Ca₂ZnAl₃(010) slab (space group Cm, monoclinic), Ca₂ZnAl₃-terminated, with Ca₂ZnAl₃ beneath by DFT-r2SCAN → vertical relaxation of surface calcium (negative towards the centre of the slab) 0.10 Å, vertical relaxation of surface zinc (negative towards the centre of the slab) -0.12 Å
BaNb4O11 (space group P6322), (10-12) surface, ending in O over O and 2 Nb by DFT-r2SCAN → vertical relaxation of surface oxygen (negative towards the centre of the slab) -0.17 Å
vivianite (Fe₃(PO₄)₂·8H₂O), (201̄) facet, terminated by 2 H, with 2 O, 2 H, 2 O and P beneath by r²SCAN+U+rVV10 → vertical relaxation of surface hydrogen (negative towards the centre of the slab) 0.18 Å
TiW₅(110) slab (space group Cmmm, orthorhombic), terminated by a half-occupied layer of Ti, with W beneath by DFT-r2SCAN → vertical relaxation of surface titanium (negative towards the centre of the slab) -0.16 Å
LaScGe(101) slab (space group I4/mmm, tetragonal), terminated by a half-occupied layer of Sc, with La beneath by DFT-r2SCAN → vertical relaxation of surface scandium (negative towards the centre of the slab) -0.12 Å
alpha-BaAlF₅(001) slab, terminated by 2 F, with Ba beneath by DFT-r2SCAN → vertical relaxation of surface fluorine (negative towards the centre of the slab) 0.00 Å
Ba₂ZnO₃(001) slab (space group C2/c, monoclinic), O-terminated, with Ba beneath by DFT-r2SCAN → vertical relaxation of surface oxygen (negative towards the centre of the slab) -0.20 Å
BaBi₂O₆(011) slab (space group Fddd, orthorhombic), O-terminated, with O and Bi beneath by DFT-r2SCAN → vertical relaxation of surface oxygen (negative towards the centre of the slab) -0.08 Å
Ta2Ru (space group I4/mmm), (103) surface, ending in Ta2Ru over Ta2Ru by DFT-r2SCAN → vertical relaxation of surface tantalum (negative towards the centre of the slab) 0.02 Å, vertical relaxation of surface ruthenium (negative towards the centre of the slab) -0.21 Å
Y₃Pd₄(145̄0) slab (space group R3̄, rhombohedral), YPd-terminated, with YPd₂ beneath by DFT-r2SCAN → vertical relaxation of surface yttrium (negative towards the centre of the slab) -0.13 Å
BaScCo4P4 (space group P4/mmm), (101) surface, ending in P over P and Co by DFT-r2SCAN → vertical relaxation of surface phosphorus (negative towards the centre of the slab) -0.07 Å
Cu2MnSn (space group Fm-3m), (111) surface, ending in half a plane of Sn over Cu by DFT-r2SCAN → vertical relaxation of surface tin (negative towards the centre of the slab) -0.08 Å
Sr6Al7O16 (space group I-43d), (110) surface, ending in half a plane of Al2O4 over Al, O, SrO2, AlO, Sr, 2 O, Sr2Al, 2 O, Sr, AlO, SrO2, O, Al and Al2O4 by DFT-r2SCAN → vertical relaxation of surface aluminum (negative towards the centre of the slab) -0.57 Å
Sr₅Nb₄O₁₅(101̄0) slab (space group P3̄c1, trigonal), O-terminated, with Sr₂NbO₂ beneath by DFT-r2SCAN → vertical relaxation of surface oxygen (negative towards the centre of the slab) 0.47 Å
La6As5Te (space group C2/m), (10-1) surface, ending in La over La4As5Te by r²SCAN+rVV10 → vertical relaxation of surface lanthanum (negative towards the centre of the slab) -0.09 Å
Al₄SnO₇(110) slab (space group Pmn2₁, orthorhombic), O-terminated, with Sn beneath by DFT-r2SCAN → vertical relaxation of surface oxygen (negative towards the centre of the slab) -0.16 Å